DFT (r2SCAN) gives La4RhSn2 [P21/m] a 5s-projected electron count per Sn site in the occupied bands of 1.4, an occupied Sn 5s band centre relative to E_F of -7.02 eV, a 5p-projected electron count per Sn site in the occupied bands of 3.0 and an occupied Sn 5p band centre relative to E_F of -1.59 eV.
r2SCAN+U gives RbCaUI6 [P-31c, trigonal] a 4p-projected electron count per Rb site in the occupied bands of 6.0, a band center ε_4p − E_VBM of occupied Rb states of -11.22 eV, a 6d-projected electron count per U site in the occupied bands of 1.8, a 5f-projected electron count per U site in the occupied bands of 3.2, a band center ε_5f − E_VBM of occupied U states of -0.07 eV and a 5p-projected electron count per I site in the occupied bands of 5.5.
DFT (r2SCAN) predicts that Rh2NiGa [P4/mmm, tetragonal] has a 4d-projected electron count per Rh site in the occupied bands of 8.4, an occupied Rh 4d band centre relative to E_F of -2.73 eV, a 3d-projected electron count per Ni site in the occupied bands of 8.6, an occupied Ni 3d band centre relative to E_F of -2.03 eV, a 4s-projected electron count per Ga site in the occupied bands of 1.1 and an occupied Ga 4s band centre relative to E_F of -7.59 eV.
DFT (r2SCAN) gives Li2CaMg2Si2 [R-3m, rhombohedral] a 3p-projected electron count per Si site in the occupied bands of 4.4 and a band center ε_3p − E_VBM of occupied Si states of -2.08 eV.
r2SCAN+rVV10 gives La5Sb4Te [Immm, orthorhombic] a 5d-projected electron count per La site in the occupied bands of 2.0, a 4f-projected electron count per La site in the occupied bands of 0.2, an occupied La 4f band centre relative to E_F of -1.85 eV, a 5s-projected electron count per Sb site in the occupied bands of 1.5, an occupied Sb 5s band centre relative to E_F of -9.01 eV and a 5p-projected electron count per Sb site in the occupied bands of 3.7.
DFT (r2SCAN) gives SrPt2InSi [P4/nmm, tetragonal] a 3p-projected electron count per Si site in the occupied bands of 3.0 and an occupied Si 3p band centre relative to E_F of -4.17 eV.
DFT (r2SCAN) predicts that CeCdTl [P63/mmc, hexagonal] has a 6s-projected electron count per Tl site in the occupied bands of 1.4, an occupied Tl 6s band centre relative to E_F of -6.81 eV, a 6p-projected electron count per Tl site in the occupied bands of 2.7 and an occupied Tl 6p band centre relative to E_F of -1.75 eV.
r2SCAN+rVV10 predicts that MgSb2F12 [C2, monoclinic] has a 5s-projected electron count per Sb site in the occupied bands of 0.6, a band center ε_5s − E_VBM of occupied Sb states of -7.05 eV, a 5p-projected electron count per Sb site in the occupied bands of 0.8, a band center ε_5p − E_VBM of occupied Sb states of -3.71 eV, a 2p-projected electron count per F site in the occupied bands of 5.6 and a band center ε_2p − E_VBM of occupied F states of -1.74 eV.
DFT (r2SCAN) gives Zr2NiPdSn2 [Pm, monoclinic] a 4d-projected electron count per Zr site in the occupied bands of 3.0, a band center ε_4d − E_VBM of occupied Zr states of -2.05 eV, a 3d-projected electron count per Ni site in the occupied bands of 8.8, a band center ε_3d − E_VBM of occupied Ni states of -2.13 eV, a 4d-projected electron count per Pd site in the occupied bands of 9.2 and a band center ε_4d − E_VBM of occupied Pd states of -3.90 eV.
DFT (r2SCAN) predicts that EuRh6Si4 [P-6m2] has a 5d-projected electron count per Eu site in the occupied bands of 1.9, an occupied Eu 5d band centre relative to E_F of -3.43 eV, a 4f-projected electron count per Eu site in the occupied bands of 6.7, an occupied Eu 4f band centre relative to E_F of -0.29 eV, a 4d-projected electron count per Rh site in the occupied bands of 8.4 and an occupied Rh 4d band centre relative to E_F of -2.91 eV.
DFT (r2SCAN) gives BaLa2F8 [C2/m, monoclinic] a 2p-projected electron count per F site in the occupied bands of 5.6 and a band center ε_2p − E_VBM of occupied F states of -1.46 eV.
DFT (r2SCAN) predicts that Eu2Ni2Al3 [C2/m, monoclinic] has a 3p-projected electron count per Al site in the occupied bands of 2.2 and an occupied Al 3p band centre relative to E_F of -2.82 eV.
DFT (r2SCAN) gives CaCo2Ga2B [P4/mmm, tetragonal] a 2p-projected electron count per B site in the occupied bands of 2.6 and an occupied B 2p band centre relative to E_F of -3.58 eV.
DFT (r2SCAN) gives Zr6Ge2Si [P-62m] a 3p-projected electron count per Si site in the occupied bands of 3.0 and an occupied Si 3p band centre relative to E_F of -2.73 eV.
DFT (r2SCAN) predicts that K2LiSbO4 [I-4, tetragonal] has a 2p-projected electron count per O site in the occupied bands of 5.2 and a band center ε_2p − E_VBM of occupied O states of -0.99 eV.
DFT (r2SCAN) gives Fe4Ir2AlSi [P-4m2, tetragonal] a 3p-projected electron count per Si site in the occupied bands of 3.1 and an occupied Si 3p band centre relative to E_F of -5.06 eV.